{"formula": "wurtzite GaN", "sg": "P63mc", "case": "Cd on Ga's site next to Mn on Ga's site, charge -1, spin 2, about Cs symmetry, nucleus: Ga with 4 N at 1.94 to 1.95 Å, 3.2 Å from the atom with the most spin, mean of 2 alike", "xc": "r2SCAN on HSE06 geometries", "remark": "the isotropic part lacks core polarization; in a test radical the isotropic part was over 25% off the all-electron value", "isotropic ⁶⁹Ga hyperfine coupling a [MHz]": 15.9, "axial ⁶⁹Ga hyperfine coupling b (A∥ = a + 2b) [MHz]": 0.80}
{"formula": "monoclinic Ga2O3", "case": "Mg_Ga-Si_Ga complex, charge +1, spin 1/2, on the Ga site with 4 O at a mean 1.84 Å and the Ga site with 6 O at a mean 2.00 Å, about C1 symmetry, nucleus: Ga with 4 O at 1.83 to 1.87 Å, 4.36 Å from the atom with the most spin", "xc": "DD-PBE0 on HSE06 geometries", "remark": "the isotropic part lacks core polarization", "isotropic ⁶⁹Ga hyperfine coupling a [MHz]": -5.02, "axial ⁶⁹Ga hyperfine coupling b (A∥ = a + 2b) [MHz]": 1.33}
{"formula": "GaAs", "case": "O_As-Si_As complex, charge -1, spin 1/2, about C1 symmetry, nucleus: Ga with 4 As at 2.45 to 2.46 Å, 4.05 Å from the atom with the most spin, the higher in isotropic coupling's size of 2 such", "xc": "r2SCAN on HSE06 geometries", "remark": "this charge is never the stable one; the isotropic part lacks core polarization; in a test radical the isotropic part was over 25% off the all-electron value", "isotropic ⁶⁹Ga hyperfine coupling a [MHz]": 145, "axial ⁶⁹Ga hyperfine coupling b (A∥ = a + 2b) [MHz]": 6.30}